Calculated properties

α-AlF3(01-12) at its fivefold site, reaction Al* + 3 F* + DME(g) → Al vacancy + AlF3(DME)(g) (DME = 1,2-dimethoxyethane) at a top Al atom (originally bonded to 5 F), 1.92 nm² cell / r2SCAN+rVV10 (remark: not checked against measurements) / overall reaction energy, normalised to the number of atoms removed 3.92 eV
bulk solid HfF4 (C2/c), etch reaction HfF4(s) + 2 THF(g) → HfF4(THF)2(g) / RPBE//r2SCAN+rVV10 (remark: only r2SCAN+rVV10 has a lab check's verdict) / overall reaction energy, normalised to the number of atoms removed -0.34 eV